First-principles data

1. amorphous In-Zn-O with In:Zn = 1:5, O atom (bonded to 1 In and 3 Zn; 2.52 Å from the defect) at an O vacancy (charge 0; the missing O was bonded to 1 In and 3 Zn; nearest metals Zn at 1.7 Å, Zn at 1.8 Å, Zn at 2.1 Å, In at 2.2 Å and Zn at 2.9 Å): HSE06 on r2SCAN geometries (remark: such values missed their lab check; a learned potential made the glass; it may ionize in a larger cell) ¹⁷O quadrupolar coupling constant C_Q 2.53 MHz
2. H-terminated GaN(0001) apart from the reaction site, reaction OH* + H* → H2O(g) (recombinative desorption) at two neighbouring top atoms (Ga-OH and Ga-H), H on three top atoms in four, 1.05 nm² cell: r2SCAN+rVV10 d(O–H) at the TS (bond formed) 1.20 Å, d(Ga–H) at the TS (bond cleaved) 1.92 Å, d(Ga–O) at the TS (bond cleaved) 1.94 Å, lower bound on the imaginary mode frequency at the first-order saddle point 840 cm^-1
3. regular Hf-O bond near the a-HfO2/a-InGa3Zn2O8 interface, 1.6 Å into the amorphous HfO2 from interface 2, total charge 0, reaction: Hf-O + H2 → Hf-H + H-O: RPBE (remark: one path at one site in one model; not checked against measurements) barrier for the forward reaction 0.87 eV, reverse barrier 0.29 eV, reaction energy 0.58 eV
4. hydrogenated amorphous carbon with 36 atomic percent hydrogen (simulated as C96H54), one CH4 molecule, at one cell's bottleneck, centred 1.65 Å from the nearest atom of the undisturbed glass, closest contact H to H 1.74 Å, at the transition state: r2SCAN+rVV10 (remark: the glass is a bond-switching model) 13th highest guest harmonic frequency in the frozen-host approximation 310 cm^-1, 14th highest guest harmonic frequency in the frozen-host approximation 190 cm^-1
5. bare Ru(0001), reaction RuO4 → RuO3* + O* at a full inhibitor layer of trimethylamine (bound by NMe3 → C3H8N* + ½ H2; 3.2 per nm²), 1.57 nm² cell: optB88-vdW//r2SCAN+rVV10 (remark: not checked against measurements) reaction energy with the products still adsorbed, referenced to the separated reactants -4.26 eV
6. amorphous Ta2O5 with a surface OH density of 4.7 nm⁻², Hf atom (in Cl2HHfO; bonded to O and 2 Cl, and to 3 O of the surface) of the adsorbed product of the step O-HfCl3* + H2O → O-HfCl2(OH)* + HCl (earlier: HfCl4 binds at O-H and loses Cl as HCl), coverage 0.79 per nm²: HSE06 ΔSCF on r2SCAN+rVV10 geometries (remark: its lab check passed, but had no case like this; one small patch, and a learned potential made the glass; the surface is metastable, as it has a lower form; its calibration, in a metal, may not carry over; the product may have lower forms; less sure for a transition metal in a compound) Hf 4f7/2 core ionization energy (relative to the vacuum level of the surface with no adsorbate, calibrated using one experimental peak) 21.74 eV
7. substitutional Si at the Mo site 4.1 Å below the surface of Si-terminated Mo3Si(110): RPBE on rescaled rev-vdW-DF2 geometries (remark: the same calculation in rev-vdW-DF2 missed its lab check on pure metals) substitution energy of Si for Mo relative to bulk Si and bulk Mo 1.01 eV
8. the gas-phase dissociative ionization e⁻ + RhCp(C2Me2)(CO) → RhCp(C2Me2)⁺ + CO + 2 e⁻, C2Me2: 2-butyne: ωB97M-V//ωB97X-D3(BJ) (remark: not checked against measurements) reaction threshold energy from thermochemistry at 0 K 8.06 eV
9. aqueous cleavage of the Ti-N bond of Ti(OH)3-NHTi(OH)3 (a cluster model of the oxidised surface of a nitride of Ti) by HF2⁻ with NH4⁺, 3 further explicit waters, etchant at 1 mol/L, its parts already together, a path on which the metal first binds the new group: ωB97M-V/SMD//B3LYP-D4 (remark: this method missed its lab check; includes the metal's uptake of water; the metal may hold too few waters; forms with a further bridge, which can be much lower, were left out) electronic energy of the reactant complex relative to the isolated reactants -88.9 kJ mol⁻¹, electronic energy of the first transition state (Ti–F bond formation with hydrogen transfer) with respect to the isolated reactants -65.5 kJ mol⁻¹, electronic energy change from the separated reactants to the first intermediate (metal bearing a new group other than water, bond still intact) -144.0 kJ mol⁻¹, electronic energy of TS2 (Ti–F bond formation) relative to separated reactants -108.2 kJ mol⁻¹, electronic energy of the second reaction intermediate referenced to the free reactants (before bond cleavage, metal bearing a new non-water ligand) -166.4 kJ mol⁻¹, ΔE(TS3, Ti–N cleavage) relative to isolated reactants -121.0 kJ mol⁻¹
10. near-interfacial V_O defect containing 2 added H atoms, a-Al2O3 on a-InGa3Zn2O8, 0.3 Å into the amorphous InGa3Zn2O8 from interface 1: HSE06 (remark: one site in one model; includes a wider rearrangement of the stack; a lower structure may be missing; not checked against measurements) E_bind (>0 if bound) with respect to 2 separate H_i at 5.5 Å inside a-InGa3Zn2O8, EF at the a-InGa3Zn2O8 conduction-band minimum -0.93 eV
11. first intermediate in the aqueous cleavage of the Si-O bond of Si(OSiH3)2(OH)-OSiH3 (a cluster model of SiO2) by water (helped by NH4⁺), 3 further explicit waters, etchant at 1 mol/L, associative path; at this point: adduct: ωB97M-V/SMD//B3LYP-D4 Wiberg bond order between the central Si and the leaving O 0.48, charge of the central Si in Knizia's intrinsic atomic orbital scheme 1.85 e, IAO partial charge of the leaving oxygen atom -0.97 e
12. bare W(110), MoCl5 adsorbed on a full inhibitor layer of benzaldehyde (bound by benzaldehyde → C7H5O* + ½ H2; 2.0 per nm²), less one molecule per cell,, 1.48 nm² cell: transition-state theory on r2SCAN+rVV10 (remark: not checked against measurements; with estimated vibrations) activation energy for molecular desorption from the Arrhenius equation at 400 °C 6.67 eV, log₁₀ of the Arrhenius prefactor for desorption of the intact molecule, in s⁻¹, at 400 °C 18.7, log10 of the rate coefficient for molecular desorption in s⁻¹ at 250 °C -45.6, log10 of the rate coefficient for molecular desorption in s⁻¹ at 400 °C -31.3, log10 of the rate coefficient for molecular desorption in s⁻¹ at 550 °C -22.2
13. atomic H adsorbed on a free monolayer of MoS2, with one top S in 16 missing, coverage 0.72 per nm²: r2SCAN+rVV10 total Bader charge summed over the adsorbate atoms, net of nuclear charge -0.41 e, vacuum level shift upon adsorption -0.01 eV, absolute value of the Hirshfeld magnetic moment on the adsorbate 0.01 μ_B
14. the gas-phase dissociation AsH2(NHMe)⁺ → AsH(NHMe) + H⁺: ωB97M-V//ωB97X-D3(BJ) (remark: not checked against measurements) E_diss at 0 K 8.10 eV
15. 4H-silicon carbide (P6_3mc), O interstitial, in its lowest form at each charge: r2SCAN (remark: not checked against measurements) lowest of the three principal elastic dipole components, charge +1, Fermi level pinned to the VBM (positive = lattice dilation) 6.3 eV, intermediate principal value of the elastic dipole tensor (positive = expansive) for charge state +1, Fermi level at the VBM 9.4 eV, largest eigenvalue of the defect force-dipole tensor at charge +1, with the Fermi level at the valence band edge (positive when the defect expands the lattice) 27.7 eV
16. amorphous In-Ga-Zn oxide (In:Ga:Zn = 3:1:2), O atom (neighbours Zn at 1.91 Å (which has 4 O), Zn at 1.96 Å (4 O), In at 2.21 Å (6 O), In at 2.37 Å (6 O)), defect-free, quenched sample 2, 1 eV broadening, energy scale calibrated to ZnO's measured peak: LAK with a full core hole on r2SCAN geometries (remark: not checked against measurements; a learned potential made the glass) O K-edge σ_abs at peak 1 of 3 1.08 Mb, O K-edge absorption cross section at the 2nd of 3 peaks 1.02 Mb, σ_abs at the 3rd of 3 O K-edge peaks 0.45 Mb
17. amorphous InGaZnO4 with a surface OH density of 6.9 nm⁻², C atom (bonded to H and 2 C) of intact adsorbed hexafluoroacetylacetone (enol), coverage 0.86 per nm²: PBEsol ΔSCF on r2SCAN+rVV10 geometries (remark: its lab check passed, but had no case like this; one small patch, and a learned potential made the glass; the surface is metastable, as it has a lower form; at best metastable, as a reacted form is lower; a bond of the surface opens) C 1s core ionization energy (relative to the vacuum level of the surface with no adsorbate, calibrated using one experimental peak) 289.52 eV
18. CO⁺ formation by elimination of neutral MnBr(CO)3 from gas-phase MnBr(CO)4⁺: ωB97M-V//ωB97X-D3(BJ) (remark: not checked against measurements; far from the other functionals) E_diss at 0 K 7.84 eV
19. cubic rhodium aluminide (Pm-3m), Ga_Rh at the (110) APB, with a shift of 1/2[1-11], after sliding sideways from the ideal structure: RPBE on r2SCAN geometries (remark: not checked against measurements) ΔE_seg (site adjacent to the fault plane, nearest position, negative = segregation favored) -1.286 eV
20. amorphous InGaZn4O7 with an amorphous Al2O3 overlayer, added N atom (bonded to 2 Al at 1.84 to 1.94 Å, 1 Ga at 1.97 Å and 1 Zn at 2.00 Å; 1.2 Å into the amorphous Al2O3 from the interface) at an O vacancy with 2 N in place of 2 O beside it (charge +3; spin moment 1 μB; 1.3 Å into the amorphous Al2O3 from the interface) in a stack: HSE06 (remark: one small model of the interface; includes a wider rearrangement of the stack; atoms move off their sites) IAO partial charge on N in the ground state -1.15 e
21. oxygen vacancy in amorphous indium–gallium–zinc oxide (In:Ga:Zn atomic ratio 5:1:3), mean over sites: HISS (remark: a learned potential made the glass; not checked against measurements; leaves out sites that trap nothing, so probably too deep for the whole film; some of its traps are shallow in r2SCAN, and may ionise in a larger cell) (+2/0) defect level below the bottom of the conduction band -0.06 eV, trap depth below EC of the (+2/0) level, after any downhill migration hop in each charge state -0.32 eV, E_CBM − E(+2/0) with both charge states at the same site 0.10 eV
22. gas-phase bond fission of CHBr3 yielding CBr3 + H: PBE0-D3(BJ)//ωB97X-D3(BJ) (remark: not checked against measurements) energy required to break the bond at T = 0 K 3.78 eV
23. amorphous Ga-Zn oxide (Ga:Zn = 1:1), O atom (bonded to 1 Ga and 3 Zn at 1.90 to 2.24 Å), defect-free, quenched sample 2: r2SCAN (remark: such values missed their lab check; a learned potential made the glass) ¹⁷O quadrupolar coupling constant C_Q 3.35 MHz, asymmetry ηQ of the quadrupole coupling tensor 0.63
24. tetragonal BaNi2P2 (I4/mmm), r2SCAN structure: LAK + Boltzmann transport with a constant mean free path (remark: the same calculation in r2SCAN missed its lab check; a component's sign depends on the scattering that is assumed; so anisotropic that a polycrystal's value can lie far from the mean) normal Hall coefficient at 295 K (low field along a, negative for n-type conduction) -1.13 ×10⁻¹⁰ m³/C, ordinary part of the weak-field Hall coefficient at 295 K for H//c (RH < 0 if electron-like) 0.374 ×10⁻¹⁰ m³/C, ordinary ⟨RH⟩ (295 K, B → 0, orientation average) -0.627 ×10⁻¹⁰ m³/C
25. Si dangling bond back-bonded to two N and one O near the Si2N2O/Si(001) interface, 3.4 Å into the amorphous Si2N2O from interface 2, total charge +1, reaction: Si-H + H on an anion → bare Si + H2: r2SCAN + transition-state theory with a kT/h prefactor (remark: one path at one site in one model; the bonds that change differ from those named; not checked against measurements) zero-point-corrected log10 of the reverse reaction rate in s⁻¹ at 125 °C 3.5, zero-point-corrected log10 of the reverse reaction rate in s⁻¹ at 400 °C 7.6
26. SiH2I2 adsorbed on bare RuAl(110), coverage 1.00 per nm², intact: r2SCAN+rVV10 (remark: at best metastable, as a reacted form is lower in r2SCAN+rVV10) distortion energy of the surface on adsorption 0.11 eV, deformation energy of the adsorbate 0.03 eV, adsorbate-slab interaction energy, excluding deformation energies -1.83 eV, dispersion component of the adsorption energy from the nonlocal correlation functional -0.53 eV, ΔZPE_ads 0.00 eV, ω_max of the adsorbate (harmonic) 2242 cm^-1
27. transition state of the gas-phase reaction Hf(CH3O)3Cp + Si(OH)(CH3)(OSiH3)2 → Hf(OSi(CH3)(OSiH3)2)(CH3O)3 + CpH, singlet path; second reactant: a molecular model of a silanol beside a methyl; surface modeled: a low-k organosilicate: ωB97X-D3(BJ) (remark: another of the model's groups binds in the highest saddle, which may lie too low) length of the breaking Hf–C bond 2.61 Å, MBO of the breaking Hf–C bond 0.61, length of the breaking H–O bond 1.25 Å, MBO of the breaking H–O bond 0.34, Hf-O distance (forming bond) 2.11 Å, MBO of the forming Hf–O bond 0.60
28. gas-phase EI fragmentation pathway PtCl(CO)2 + e⁻ → [PtCl(CO)]⁺ + CO + 2e⁻: CCSD(T)//ωB97X-D3(BJ) (remark: not checked against measurements) reaction threshold energy from thermochemistry at 0 K 10.72 eV
29. S substituting for Sc at the metastable form of the coincidence interface of Al3Sc(111) with N-terminated wurtzite AlN(000-1), substituting on the most compressed Sc site, one solute atom per 1.16 nm², matched at 4:13 surface cells, rotated by 13.9°, AlN strained by 3.2% and 3.2%: r2SCAN (remark: not checked against measurements; an idealized interface, with no sites tried inside the AlN; the clean interface may be only metastable; the solute relaxes over 1 Å off that site) segregation energy relative to a substitutional site in bulk Al3Sc (negative = favorable segregation) -1.49 eV
30. reaction between Al(C2H5)3 and Co(tmeda)Cl2 giving Al(C2H5)3Cl and Co(tmeda)Cl on the Al/Co-terminated (110) facet of CoAl (all species adsorbed), tmeda: tetramethylethylenediamine: RPBE//rev-vdW-DF2 (remark: this method puts whole depositions too far uphill; may include the slab's own magnetism) ΔrE for separately adsorbed species 0.01 eV
31. glassy SiO2, one Xe atom, at one cell's lowest site, centred 3.07 Å from the nearest atom of the undisturbed glass, closest contact Xe to O 3.18 Å: rev-vdW-DF2 on r2SCAN+rVV10 geometries (remark: not checked against measurements; a learned potential made the glass) gas insertion energy E_ins (w.r.t. the free gas, negative for binding) 0.07 eV
32. amorphous In-Ga-Zn oxide (In:Ga:Zn = 1:3:2), Zn atom (bonded to 4 O at 1.91 to 2.11 Å), defect-free, quenched sample 4: r2SCAN with semicore states (remark: such values missed their lab check; a learned potential made the glass) ⁶⁷Zn NQCC (C_Q) 24.8 MHz